First-principles data

When Hf1 Mn2 Ta1 [#123] is calculated with DFT-r2SCAN (remark: doubtful: it includes the strain energy of another functional's geometry), the formation energy per atom is -0.06 eV/atom.
We ran optB88-vdW on Al4 Co2 Cu1 Ni1 [#25] and found that its DOS near EF (about ±0.4 eV) is 0.410 states/eV per atom.
We ran SCAN+rVV10 on the (100) surface of HfTaSi [P4/nmm] (7.6 Å film) and found that its surface energy γ is 2.83 J/m2.
When the (1 1 0) face of Co1 Sn1 Tc1 Ti1 [#216] (6.5 Å thick layer) is calculated with DFT-PBEsol, the WF is 4.47 eV.
When Cd_Ti in rhombohedral BaTiO₃ (on 1 of 7 sublattice sites) is calculated with rMS-RPBEl, the net spin magnetization integrated over the cell is 2 μB and the maximum atom-resolved spin moment is 0.135 μB.
When the (100) surface of TaRh2Al [I4/mmm] (10.1 Å film) is calculated with DFT (LDA) (remark: doubtful: it includes the strain energy of another functional's geometry), the surface energy γ is 2.69 J/m2.
When Cd substituting for Mg in MgPt5As [P4/mmm] (1 in 4) is calculated with DFT-PBEsol, the ΔE_sub is 1.76 eV.
We ran LDA+U on F6 Mg1 Sr1 Zn1 [#149] and found that its V/N is 13.2 Å³/atom.